Crystal, Space group, Case, Theory, Lattice constant a [Å], Lattice constant b [Å], Lattice constant c [Å], Mean distance from the doped site to its 4 nearest neighbours [Å], Change in volume per atom [%]
monoclinic SnGeSiN₄, "Pm, No. 6", "Bi substitutional on Ge (site 1 of 2), substitution level 1/4", PBE, 8.394, 3.198, 8.202, 2.181, 3.085